Simulation summary

Ta5W4Al [P4/mmm], (110) surface, 4.6 Å film
functional: HSE12s
DOS within ~0.2 eV of EF: 0.975 states/eV per atom